First-principles data

With RPBE on rescaled PBEsol geometries, we obtain for a free-standing 3.05 nm thick (110) film of Pt [Fm-3m] (22 atomic layers) (remark: this method missed its lab check on elements' work functions) an electron work function of 5.15 eV.
With r2SCAN, we obtain for an O atom (bonded to 1 In and 2 Ga; 3.79 Å from the defect) at interstitial H (charge -1; as H on metal; nearest metals Zn at 1.7 Å, Zn at 1.7 Å, In at 2.7 Å, In at 3.2 Å and Zn at 3.4 Å) in non-crystalline In–Ga–Zn oxide with [In]:[Ga]:[Zn] = 2:1:2 (remark: such values missed their lab check; a learned potential made the glass; usually not the lowest form at this charge) a ¹⁷O quadrupolar coupling constant C_Q of 5.05 MHz and a quadrupolar asymmetry parameter ηQ of 0.58.
With r2SCAN-D4//ωB97X-D3(BJ), we obtain for the gas-phase dissociative electron attachment e⁻ + n-C6H14 → CH3CH2CH2CH2CH2 + CH3⁻ (parent molecule: hexane) (remark: not checked against measurements) a thermodynamic energy threshold E_thr at 0 K of 3.53 eV.
Calculations on a freestanding Hf0.5Zr0.5O2 membrane with (011) faces and 8 cation layers, derived from the polar oIII polymorph (Pca2_1) (polar axis c, Hf and Zr in alternate planes, at -1.5% biaxial strain, with 1 × (OH⁻ added on the positive face and H⁺ added on the negative face) per 36 Å² cell) with r2SCAN+rVV10 (remark: not checked against measurements) yield a specific surface energy (mean of both faces, relative to the equally strained crystal and free H2O at 0 K) of 1.38 J m-2, an energy relative to the bulk monoclinic (P21/c) phase without strain and free H2O at 0 K of 449.2 meV per cation and an excess energy of the equally strained parent bulk over the zero-strain bulk monoclinic polymorph (P21/c) of 57.4 meV per cation.
Calculations on the third intermediate in the aqueous cleavage of the Si-O bond of Si(NH2)2(OH)-OSiH3 (a cluster model of silicon oxynitride) by H3PO4 (3 further explicit waters, etchant at 1 mol/L, associative path; at this point: adduct) with B3LYP-D4/C-PCM yield an interatomic distance r(Si-O) for the bond to the departing group of 1.696 Å.
Calculations on polar orthorhombic (Pca21) ZrO2 with Gd on 12.5% of the cation sites and compensating vacancies on 3.12% of the O sites ((001) film at 0% biaxial strain, one quasi-random Zr28Gd4O62 cell) with r2SCAN (remark: not checked against measurements; a more distorted form of the stress-free polar phase is lower) yield an a of 5.309 Å, a b-axis lattice constant of 5.122 Å and a c-axis lattice parameter of 5.180 Å.
With r2SCAN+rVV10, we obtain for anti-aligned bilayer HfSe2 under interlayer sliding (initial stacking AbC AcB, final stacking AbC BaC) (8 GPa out-of-plane compression, bottom-to-top site notation, anions capitalized) (remark: not checked against measurements) an in-plane lattice constant held at the single-layer value of 3.748 Å, a shift in the vacuum electrostatic potential step, Δ(V_above − V_below) of -152.7 mV, a half the magnitude of the change in 2D out-of-plane polarization on switching of 0.676 pC/m, a barrier height along the sliding path of 60.04 meV per unit cell, a barrier height per unit area along the sliding path of 4.934 meV Å⁻² and a maximum interlayer shear stress of 1138 MPa.
With r2SCAN+rVV10, we obtain for one Ar atom in Al2SiO5 in non-crystalline form (at one supercell's bottleneck, ringed by 3 Al, 3 Si and 6 O atoms and centred 1.62 Å from the nearest atom of the empty host, with a closest Ar–O contact of 2.43 Å) (remark: not checked against measurements; a learned potential made the glass; bonds of the glass change) an activation energy of permeability (peak of the lowest-barrier path across the glass, gas-phase reference) of 2.92 eV, an activation energy for diffusion, from the most stable site to the top of the easiest path through the glass of 3.15 eV and a ΔE_ZPE for the barrier to permeation of 0.04 eV.
With r2SCAN, we obtain for vanadium in an interstitial position in zinc-blende GeSi (chemically ordered alloy, total spin moment of 3 μ_B in the +2 charge state and 4 μ_B in the +1 charge state) (remark: this method missed its lab check) a (+/2+) thermodynamic transition level above the valence band edge of 0.25 eV and a (+/2+) thermodynamic transition level below the conduction band edge of 0.53 eV.
Calculations on the gas-phase reaction Al(acac)(CH3)2 → Al(CH3C(O)CHC(CH2)O)(CH3) + CH4 (acac: acetylacetonate) with PBE0-D3(BJ) (remark: the same calculation in ωB97M-V missed its lab check) yield a ΔrH(298 K) of 104.3 kJ mol⁻¹ and an entropy of reaction at 298 K and 1 bar of 131 J/(mol K).
With transition-state theory on ωB97M-V//r2SCAN+rVV10, we obtain for the reaction Hf(NMe2)4 → HfC8H24N4(H)* (in which the surface's O-H bond parts, with what it took from the surface in brackets; Hf(NMe2)4 = tetrakis(dimethylamido)hafnium) at a full inhibitor layer of iodoethane (bound by EtI → C2H5* + I*; 1.7 per nm²), less one molecule per cell, on amorphous HfO2 surface bearing 6.7 OH groups per nm² (1.19 nm² supercell, gas pressure 10 Pa) (remark: not checked against measurements; one patch of a glass that a learned potential made; the product can fall back, so it assumes a further step that takes 1 s; with estimated vibrations) a log10 of net reaction events per site per second at 150 °C, disregarding competing reactions of 4.1, a log10 of net reaction events per site per second at 250 °C, disregarding competing reactions of 2.0 and a log10 of net reaction events per site per second at 350 °C, disregarding competing reactions of -1.6.
With r2SCAN+rVV10 on rescaled rev-vdW-DF2 geometries, we obtain for one bromine atom incorporated on the aluminum sublattice in the outermost plane of the aluminum-terminated (100) face of RuAl (remark: the same calculation in rev-vdW-DF2 missed its lab check on pure metals; metastable, as the impurity lies over 1 eV lower away from the site) an E_sub (Br from HBr(g) − ½H2(g), Al to Al(s)) of 2.05 eV and a seg. energy (ref. like site at depth 5.8 Å, negative favors this site) of -2.71 eV.
Calculations on a single layer of NbOI2-type NbOCl2 (at +4% biaxial strain, uniform polarization reversal at fixed lattice, s is the path length over all atoms) with r2SCAN+rVV10 (remark: not checked against measurements) yield an energy relative to the start at s = 0.07 Å of 9.9 meV per 8-atom cell, an energy relative to the start at s = 0.16 Å of 108.30 meV per 8-atom cell, an energy relative to the start at s = 0.24 Å of 176.40 meV per 8-atom cell, an energy relative to the start at s = 0.35 Å of 76.6 meV per 8-atom cell and an energy relative to the start at s = 0.47 Å of 18.5 meV per 8-atom cell.
Calculations on the reaction HCO* → CH* + O* on Co/Si-terminated CoSi2(110) with optB88-vdW//rev-vdW-DF2 (remark: the same calculation in rev-vdW-DF2 missed its lab check) yield a transition-state energy relative to the adsorbed reactant of 0.46 eV.
Calculations on t-phase (P42/nmc) ZrO2 with Sn dopants on 6.25% of cation sites and non-charge-compensating vacancies on 3.12% of O sites (relaxed lattice parameters and positions (zero stress), one Zr30Sn2O62 SQS, no configurational averaging) with r2SCAN+rVV10 yield a mean Born effective charge on Sn atoms of 3.22 e, a mean Born effective charge on Zr atoms of 5.46 e and a mean Born effective charge on O atoms of -2.74 e.
With scalar-relativistic r2SCAN, we obtain for a single gas-phase pair of neutral B and Pd atoms (different orbitals for different spins, lowest state found) a net unpaired electron count at an internuclear distance of 0.4 Å of 1, a net unpaired electron count at an internuclear distance of 0.45 Å of 1, a net unpaired electron count at an internuclear distance of 0.5 Å of 1, a net unpaired electron count at an internuclear distance of 0.6 Å of 1, a net unpaired electron count at an internuclear distance of 0.7 Å of 1 and a net unpaired electron count at an internuclear distance of 0.8 Å of 1.
Calculations on the reaction MoO2Cl2 → MoO2Cl2* (in which the surface's O-Si bond parts) at a full inhibitor layer of aniline (bound by aniline → C6H6N* + H*; 1.4 per nm²), less one molecule per cell, on dehydrated a-SiO2 (1.4 free OH nm⁻², strained and exposed Si) (cell footprint 1.45 nm²) with rev-vdW-DF2//r2SCAN+rVV10 (remark: not checked against measurements; one patch of a glass that a learned potential made; the slab has a lower form) yield a ΔE, separated reactants → adsorbed products of -1.75 eV.
With PBEsol (partly with r2SCAN force constants) + T-matrix and Boltzmann transport, we obtain for Sb substituting for Al (Sb_Al) in wurtzite AlN (defects of charge -2 at 1×10²⁰ cm⁻³, no scattering by free electrons or holes, mean over crystal directions) (remark: the same calculation in r2SCAN missed its lab check on dopants that give free carriers; the defect's scattering is probably a little low; from a small supercell, whose images affect the defect strongly) a κ_lat at 300 K with boundary scattering (L = 20 nm) of 22.8 W m-1 K-1, a κ_lat at 300 K with boundary scattering (L = 100 nm) of 38.8 W m-1 K-1 and a κ_lat at 300 K with boundary scattering (L = 1000 nm) of 51.3 W m-1 K-1.
With optB88-vdW//rev-vdW-DF2, we obtain for the elementary step CHNH2* + * → NH2* + CH* on Co(0001) (remark: the same calculation in rev-vdW-DF2 missed its lab check) a transition-state energy relative to the adsorbed reactant of 0.73 eV.
Calculations on a surface Ru atom (bonded to 9 Ru, and to O of the adsorbate; level with the adsorbate-free surface's top heavy atom) beside intact adsorbed EtOH on Ru(0001) (clean surface) (at a coverage of 0.99/nm²) with PBEsol ΔSCF on r2SCAN+rVV10 geometries yield a binding energy of the Ru 3d5/2 photoemission line (zero at the Fermi level, calibrated using one measured line) of 279.86 eV and a Ru 3d5/2 core-level shift with respect to the substrate line of -0.14 eV.
With r2SCAN, we obtain for the complex formed by a missing Al atom and Si substituting for Al (V_Al–Si_Al) in α-Al2O3 [R-3c] (in the q = -2 charge state) (remark: such values missed their lab check) an O 1s core-electron binding energy shift ΔCEBE referenced to defect-free bulk (initial-state model, mean of 3 atoms at a distance of 1.7 Å from the defect centre) of -0.84 eV, an O 1s core-electron binding energy shift ΔCEBE referenced to defect-free bulk (initial-state model, mean of 3 atoms at a distance of 2.6 Å from the defect centre) of -0.86 eV, an O 1s core-electron binding energy shift ΔCEBE referenced to defect-free bulk (initial-state model, mean of 3 atoms at a distance of 2.7 Å from the defect centre) of -1.02 eV, an O 1s core-electron binding energy shift ΔCEBE referenced to defect-free bulk (initial-state model, mean of 3 atoms at a distance of 4.6 Å from the defect centre) of -0.41 eV and an O 1s core-electron binding energy shift ΔCEBE referenced to defect-free bulk (initial-state model, mean of 3 atoms at a distance of 4.7 Å from the defect centre) of -1.87 eV.
Calculations on InMg3 [P6_3/mmc] (r2SCAN-optimized geometry) with HSE06 yield a ρ₀λ product along a (constant mean free path approximation) of 10.8 ×10⁻¹⁶ Ω m², a (ρ₀λ)_c, constant mean free path of 9.77 ×10⁻¹⁶ Ω m² and a resistivity scaling figure of merit ρλ (constant-λ approximation, from orientation-averaged σ) of 10.4 ×10⁻¹⁶ Ω m².
Calculations on the aqueous oxidation of the Si-Si bond of Si(GeH3)2(OH)-SiH3 (a cluster model of SiGe) by peracetic acid (multistep oxidation in 1 M etchant with 3 extra explicit solvent waters) with ωB97M-V/SMD//B3LYP-D4 (remark: this method missed its lab check) yield a Gibbs free energy barrier at 25 °C (largest rise from the reactants or any preceding minimum) of 90.9 kJ mol⁻¹, a log10 of the Eyring rate constant per bond (s⁻¹) at 25 °C and 1 M etchant of -3.1 and a log10 k_Eyring (second order, per bond, k in L mol⁻¹ s⁻¹, dilute limit, 25 °C) of -3.1.
Calculations on the complex formed by N in an interstitial position and a Ge substitutional (N_i–Ge_Si) in diamond cubic Si (charge 0, Cs symmetry, local vibrational mode: the 3rd highest of 3 found about its light atoms, mostly of atoms other than the defect's N) with r2SCAN (remark: further local modes may be missing; less sure, as it changed much in a smaller cell) yield a squared amplitude of the normalized mass-weighted eigenvector on a Si atom 1.76 Å from the defect N of 0.27, a squared amplitude of the normalized mass-weighted eigenvector on a Si atom 1.77 Å from the defect N of 0.19 and a squared amplitude of the normalized mass-weighted eigenvector on a Si atom 1.73 Å from the defect N of 0.09.
Calculations on an O atom (bonded to 2 In and 2 Zn; 3.37 Å from the defect) at an O vacancy (charge +2; the missing O was bonded to 2 In and 1 Zn; nearest metals In at 2.0 Å, In at 2.1 Å, Zn at 2.8 Å, Zn at 3.3 Å and Zn at 3.5 Å) in non-crystalline In-Zn oxide of metal composition In:Zn = 1:1 with r2SCAN (remark: such values missed their lab check; a learned potential made the glass; the sign means little, as η is near 1) yield a ¹⁷O quadrupolar coupling constant C_Q of 2.60 MHz and a quadrupolar asymmetry parameter ηQ of 0.96.
With HSE06, we obtain for the complex formed by H in an interstitial position and a missing As atom (H_i–V_As) in zinc-blende AsB (lowest-energy configuration for each charge state) (remark: not checked against measurements) a formation enthalpy change ΔHf of the defect (q = +1, EF = E_VBM) at -1.5% hydrostatic volumetric strain of 44 meV, a formation enthalpy change ΔHf of the defect (q = +1, EF = E_VBM) at +1.5% hydrostatic volumetric strain of -53 meV, a formation energy relative to the unstrained crystal at -2% biaxial strain in the (001) plane, most stable orientation, defect charge +1, Fermi energy at the valence band edge of 114 meV, a formation energy relative to the unstrained crystal at +2% biaxial strain in the (001) plane, most stable orientation, defect charge +1, Fermi energy at the valence band edge of 23 meV, a change in defect formation energy at -1% strain under uniaxial stress along [110] for charge state +1, most favorable orientation, Fermi level at the VBM of 71 meV and a change in defect formation energy at +1% strain under uniaxial stress along [110] for charge state +1, most favorable orientation, Fermi level at the VBM of 4 meV.
With B2GP-PLYP-D3(BJ)//ωB97X-D3(BJ), we obtain for gaseous FeCp(CO)2⁺ (triplet, cation of: dicarbonyl(cyclopentadienyl)iron) (remark: the singlet is spin-contaminated, so the true gap may differ much) an E(singlet) − E(triplet) of 0.40 eV.
With r2SCAN, we obtain for an O atom (bonded to 2 In and 1 Zn; 3.00 Å from the defect) at an O vacancy holding one H (charge -1; as H on metal; the missing O was bonded to 2 In and 1 Ga; nearest metals Ga at 1.7 Å, In at 1.9 Å, Ga at 3.3 Å, Zn at 3.6 Å and In at 3.7 Å) in low-density a-InGaZnO4 model with ρ = 4.75 g·cm⁻³ (remark: such values missed their lab check; a learned potential made the glass; it may ionize in a larger cell; metals trap two of the electrons, and in HSE06 such forms are almost never as stable as charge +1) a ¹⁷O quadrupolar coupling constant C_Q of 5.60 MHz and a quadrupolar asymmetry parameter ηQ of 0.36.
With r2SCAN, we obtain for Li substituting for Ge (Li_Ge) in GeSi3 [P-4m2] (alloy with ordered site occupancies) (remark: the spin is unsure; this charge state isn't settled) a Li site-projected magnetic moment inside the PAW augmentation sphere, defect charge 0 of 0.04 μ_B.
Calculations on gaseous AuI (name: gold monoiodide) with ωB97X-D3(BJ) yield a Hirshfeld charge on Au of 0.22 e and a Hirshfeld charge on I of -0.22 e.
With RPBE//rev-vdW-DF2, we obtain for Ni(tmeda)Cl2 + Al(CH3)2 → Ni(tmeda)Cl + Al(CH3)2Cl with each species adsorbed on Al/Ni-terminated NiAl(110) (tmeda: tetramethylethylenediamine) (remark: only an estimate, as no saddle converged; further bonds break past the saddle) an activation energy relative to the separately adsorbed reactants of 0.35 eV.
With PBEsol + harmonic transition-state theory on rescaled r2SCAN geometries and vibrations, we obtain for C interstitial migration in SiTi [Pnma] (in the direction of most rapid transport, [010]) (remark: not checked against measurements; reaching this path from the most stable site may cost more) a log10 diffusivity (m²/s, T = 100 °C) of -27.8, a log10 diffusivity (m²/s, T = 400 °C) of -18.4, a log10 diffusivity (m²/s, T = 800 °C) of -14.0, an effective activation energy of diffusivity, −kB d(ln D)/d(1/T), at 400 °C of 1.57 eV and a base-10 logarithm of the Arrhenius prefactor for diffusion in m²/s at 400 °C of -6.7.